transition-state theory on r²SCAN+rVV10 run on bare AlN(10-10) surface, reaction NH3(g) → NH2* + H* (dissociative adsorption; NH2 goes to the Al atom and H to the N atom) at two bonded surface atoms (bare Al and bare N), 1.23 nm² slab cell (remark: this method missed its lab check on barriers) finished: log10 of the rate constant of crossing the barrier in s⁻¹ (from the adsorbed state, 1100 °C) = 11.0, log10 of the rate constant of crossing the barrier in s⁻¹ (from the adsorbed state, 1350 °C) = 11.4, log10 of the rate constant of crossing the barrier in s⁻¹ (from the adsorbed state, 1600 °C) = 11.7
r2SCAN meta-GGA run on amorphous indium-gallium oxide (1:1 In:Ga), O atom (bonded to 2 In and 1 Ga; 2.76 Å from the defect) at interstitial H (charge +1; as a hydroxyl; nearest metals In at 2.7 Å, In at 2.7 Å, In at 2.7 Å, Ga at 3.0 Å and In at 3.3 Å) (remark: such values missed their lab check; a learned potential made the glass) finished: quadrupole coupling C_Q of ¹⁷O = -3.07 MHz, field-gradient asymmetry η = 0.81
RPBE on rescaled r²SCAN geometries run on titanium disilicide (#70), freestanding (001) thin film (t = 1.07 nm), cell axes a, b, c in order of increasing length, atomic layers: 5, adsorbate: ordered atomic N on the top side, areal density: 5.1 atoms/nm² (remark: not checked against measurements) finished: adsorption energy per N atom (against ½ N2, negative if bound, without zero-point energy) = -1.04 eV
HSE06 hybrid DFT run on B20 ruthenium monosilicide, Cl replacing Si (remark: an unsure finite-size correction; a level near a band edge may be too shallow; spin-orbit coupling matters here, and is left out; a less sure level; this method missed its lab check) finished: transition level above valence band (+1/0) = 0.47 eV, transition level below conduction band (+1/0) = 0.28 eV